Calculated properties

At the DFT (r2SCAN) level, Pb on In's site in bixbyite In2O3 (Ia-3) (C2-symmetric In site, charge +1) shows a Pb off-centering distance d<sub>off</sub> of 0.01 Å.
At the DFT (r2SCAN) level, Pb on Ga's site in wurtzite GaN (P63mc) (charge -1) shows a Pb off-centering distance d<sub>off</sub> of 0.16 Å.